Simulation summary

Within HISS, N at the O position (NO) (1-fold site) in BaBrH5O3 in P4/nmm (1/12 substitution) (remark: doubtful: the result may have an error that comes from the set-up or the analysis) is found to have a maximum local spin moment of 0.303 μB.
Within TASK, a neutral Se vacancy (site 4 of 4) in HfZr3S4Se4 in P1 (24-atom cell) is found to have a maximum local spin moment of 0.356 μB.
Within HSE06, Ga2MnO8W(010) surface in Cmmm (t_film = 10.0 Å) is found to have a maximum local spin moment of 2.789 μB.
The (10-10) surface of KFeMo2O8 in P-3m1 (4.9 Å film) was studied in r²SCAN, where its maximum local spin moment equals 2.739 μB.
H at the O position (H_O) (site 2 of 2) in BiO8V2Y in I-4m2 (4.17% H-doped) was studied in HSE06 (remark: doubtful: differences from other cells or methods may come from unequal k-meshes, smearings or other settings), where its maximum local spin moment equals 0.730 μB.
Rh at the Ni position (RhNi) in dinickel orthosilicate in Fd-3m (1/16 substitution) was studied in r2SCAN+rVV10, where its maximum local spin moment equals 1.683 μB.
Within MS1, CsMnTe2 in P-1 is found to have a maximum local spin moment of 3.899 μB.
Within MVS, FNdSe in P4/nmm is found to have a maximum local spin moment of 2.984 μB.
A neutral Se vacancy (VSe) (site 1 of 4) in Mn3Se4Te2 in P3m1 (36 atoms per supercell) was studied in HSE06, where its maximum local spin moment equals 4.100 μB.
A neutral Cd vacancy (VCd) in Ba2CdTe3 in Pnma (48 atoms per supercell) was studied in r²SCAN (remark: doubtful), where its maximum local spin moment equals 0.616 μB.
Within HSE06, a (010) film of Fe2PVO7 (about 8 Å thick ({11-20} on the underlying hexagonal axes)) is found to have a maximum local spin moment of 3.509 μB.
Within r2SCAN+rVV10, Cl6CsInMn in P312 is found to have a maximum local spin moment of 4.585 μB.
Within PBEsol+U, InNiO3(11-20) surface in R3c (t_film = 10.4 Å) is found to have a maximum local spin moment of 1.244 μB.
Cs2Ni3S4(110) surface in Fmmm (t_film = 7.6 Å) was studied in r²SCAN, where its maximum local spin moment equals 0.681 μB.
Within HISS, Br6Rb2Re(110) surface in Fm-3m (t_film = 11.1 Å) (remark: not the ground state) is found to have a maximum local spin moment of 2.352 μB.
Within AK13, Zn2Cr3AlSe8 in R-3m is found to have a maximum local spin moment of 3.249 μB.